First-principles data

compound & space group & system & functional & remark & Cu 2p core-level shift with respect to Cu_Hf in the -3 charge state [eV] & Cu 2p BE shift due to initial-state effects, relative to the Cu-on-Hf defect at q = -3 [eV] & Cu 2p XPS shift due to final-state effects (referenced to copper substituting for hafnium in the -3 charge state) [eV] \\
\hline
monoclinic HfO₂ & P2₁/c & Zr_{Hf}-Cuᵢ pair, charge -1, atom: Cu with 4 O at 1.95 to 2.38 Å, 4 Hf at 2.54 to 2.81 Å and 1 Zr at 2.58 Å, part of the defect & r2SCAN ΔSCF & such values missed their lab check, which had only other elements & 2.42 & 3.13 & -0.71 \\